Simulation summary

orthorhombic LaY₂NbO₇ [#63]
functional: GGA-PBE
remark: doubtful: the cell and its end members may not have kept one structure
ΔE_mix vs. Cmcm La₃NbO₇ and Cmcm Y₃NbO₇: -29.48 meV atom⁻¹

orthorhombic La₂YNbO₇ [#40]
functional: GGA-PBE
remark: doubtful: it includes the strain energy of another functional's geometry
ΔE_mix vs. Cmcm La₃NbO₇ and Cmcm Y₃NbO₇: -13.25 meV atom⁻¹